Computed values

| compound | space group | system | functional | remark | highest zone-center phonon frequency [cm⁻¹] |
|---|---|---|---|---|---|
| PbZn2O3 | Immm | - | LDA | without LO-TO splitting | 563 |
| Ca4ZnO5 | I4 | - | MACE-MPA-0 (machine-learned potential) | without LO-TO splitting | 426 |
| CuS2TaO7 | Cmcm | - | MACE-MPA-0+D3(BJ) (machine-learned potential) | without LO-TO splitting | 954 |
| BaNi3 | R-3m | - | GGA-PBEsol | without LO-TO splitting | 272 |
| Hf2Zr2NbN5 | R-3m | - | PET-OMat-S (machine-learned potential) | without LO-TO splitting | 531 |
| TiPt2Al5 | P2/m | - | GGA-PBEsol | without LO-TO splitting | 386 |
| Lu3NbO7 | Cmcm | on the lattice of La3NbO7 | r²SCAN | without LO-TO splitting | 847 |
| Sn5Ge3Pb4 | P3m1 | - | MACE-MPA-0 (machine-learned potential) | without LO-TO splitting | 188 |
| rock-salt lanthanum phosphide | Fm-3m | - | r²SCAN | without LO-TO splitting | 158 |
| Sn3Ge2Si3 | P3m1 | - | MACE-MPA-0 (machine-learned potential) | without LO-TO splitting | 328 |
| Au2AgSn4 | R-3m | - | GGA-PBEsol | without LO-TO splitting | 163 |
| infinite-layer GdNiO2 | - | - | MACE-MPA-0 (machine-learned potential) | without LO-TO splitting | 481 |